Computed values

We ran v2-sregTM on δ-Pd2Al3 [P-3m1] and found that its calculated E_gap is 0.00 eV.

We ran DFT (LDA) on monoclinic Y3Sc5C2N2S4 [#8] (remark: doubtful: it includes the strain energy of another functional's geometry) and found that its heat of formation is -1.86 eV atom⁻¹.